With PET-MAD-S 1.6 (machine-learned potential), we obtain for CsBiTe2 (space group R3m) (remark: without LO-TO splitting) a top optical phonon of 119 cm⁻¹.

Calculations on Pt2Cu2Ga (space group R-3m) with PET-OMat-S (machine-learned potential) (remark: without LO-TO splitting) yield a top optical phonon of 227 cm⁻¹.

Calculations on AgLa2O3H (space group Immm) with SevenNet-l3i5 (machine-learned potential) (remark: without LO-TO splitting) yield a top optical phonon of 1139 cm⁻¹.

With GFN1-xTB (tight binding), we obtain for Si5Ge4Sn (space group Imm2) (remark: without LO-TO splitting) a top optical phonon of 466 cm⁻¹.

Experimentally, unstrained Mg (hcp, P63/mmc) has a highest zone-centre phonon of 7.23 THz (290 K, Γ3+ mode, from force-constant fit to measured phonon data). Calculations on hcp Mg (+2% (0001) biaxial strain) with DFT (PBEsol) (remark: doubtful: the k-mesh, or the interpolation on it, may be too coarse; without LO-TO splitting) yield a top optical phonon of 255 cm⁻¹.

Calculations on Li4Cu3 (space group I4/mmm) with DFT (PBEsol) (remark: without LO-TO splitting) yield a top optical phonon of 365 cm⁻¹.

Calculations on Ba2NbIrO6 (space group Fm-3m) with DFT-LDA (remark: without LO-TO splitting) yield a top optical phonon of 804 cm⁻¹.

With SevenNet-l3i5 (machine-learned potential), we obtain for USnO4 (space group I4_1/amd) (remark: without LO-TO splitting) a top optical phonon of 635 cm⁻¹.

Calculations on Rb2Na3Br5 (space group C2/m) with DFT (PBEsol) (remark: without LO-TO splitting) yield a top optical phonon of 189 cm⁻¹.

With HSE06+D3(BJ), we obtain for C18H8N4O2 (space group P21/c) (at 4 GPa) (remark: without LO-TO splitting) a top optical phonon of 3284 cm⁻¹.

With PET-OMAD-S (machine-learned potential), we obtain for Ag2Al2SeS3 (space group C2/m) (remark: without LO-TO splitting) a top optical phonon of 506 cm⁻¹.

With r2SCAN meta-GGA, we obtain for wurtzite MgTe (space group P63mc) (remark: without LO-TO splitting) a top optical phonon of 263 cm⁻¹.

Calculations on C18H12N2O2 (space group C2) (at 4 GPa) with rVV10 (remark: without LO-TO splitting) yield a top optical phonon of 3203 cm⁻¹.

With EAM (force field), we obtain for Co3Pt4Cu5 (space group P3m1) (remark: without LO-TO splitting) a top optical phonon of 291 cm⁻¹.

Calculations on IrPd2Ge4 (space group P-1) with PET-MAD-S 1.6 (machine-learned potential) (remark: without LO-TO splitting) yield a top optical phonon of 248 cm⁻¹.

With rVV10, we obtain for C2H6Hg2O6S2 (space group C2/c) (at 3 GPa) (remark: without LO-TO splitting) a top optical phonon of 3109 cm⁻¹.

Calculations on Li2PtBr6 (space group Fm-3m) with DFT (PBEsol) (remark: without LO-TO splitting) yield a top optical phonon of 250 cm⁻¹.

With DFT-LDA, we obtain for NaBaCdSb (space group F-43m) (remark: without LO-TO splitting) a top optical phonon of 128 cm⁻¹.

Calculations on Co8NiAg (space group P3m1) with SevenNet-0 (machine-learned potential) (remark: without LO-TO splitting) yield a top optical phonon of 290 cm⁻¹.

With PET-OMat-S (machine-learned potential), we obtain for CuAl2S3I (space group Cm) (remark: without LO-TO splitting) a top optical phonon of 441 cm⁻¹.

Calculations on Ag8Si (space group I4/mmm) with MACE-MPA-0 (machine-learned potential) (remark: without LO-TO splitting) yield a top optical phonon of 142 cm⁻¹.

With MACE-MPA-0 (machine-learned potential), we obtain for CrMnAs2 (space group Pmn2_1) (remark: without LO-TO splitting) a top optical phonon of 251 cm⁻¹.

Calculations on IrTeF (space group P3m1) with PET-MAD-S 1.6+D3(BJ) (machine-learned potential) (remark: without LO-TO splitting) yield a top optical phonon of 270 cm⁻¹.

Calculations on Ag6Si (space group P4/mmm) with BEEF-vdW (remark: without LO-TO splitting) yield a top optical phonon of 251 cm⁻¹.

With HSE06 hybrid DFT, we obtain for HfTiAsP (space group P6_3mc) (remark: without LO-TO splitting) a top optical phonon of 402 cm⁻¹.

Calculations on CaZnSSe (space group R3m) with DFT (PBEsol) (remark: without LO-TO splitting) yield a top optical phonon of 303 cm⁻¹.

Experiment gives TlCl (Pm-3m) a zone-centre TO phonon of 63 cm⁻¹ (infrared reflectivity oscillator fit). Calculations on rock-salt TlCl (space group Fm-3m) with MS2 (remark: without LO-TO splitting) yield a top optical phonon of 74 cm⁻¹.

Calculations on LaLiF4 (space group P4/mmm) with DFT (PBEsol) (remark: without LO-TO splitting) yield a top optical phonon of 393 cm⁻¹.

With PET-OMat-S (machine-learned potential), we obtain for VPd5Si (space group P4/mmm) (remark: without LO-TO splitting) a top optical phonon of 356 cm⁻¹.

Calculations on Ti3Co3IrAl (space group C222_1) with PET-OMat-S (machine-learned potential) (remark: without LO-TO splitting) yield a top optical phonon of 376 cm⁻¹.

Calculations on Ba2Zr2O5 (space group P4/mmm) with DFT-LDA (remark: without LO-TO splitting) yield a top optical phonon of 580 cm⁻¹.

Calculations on C5H3Br2N (space group Fmm2) with HSE06+D3(BJ) (remark: without LO-TO splitting) yield a top optical phonon of 3247 cm⁻¹.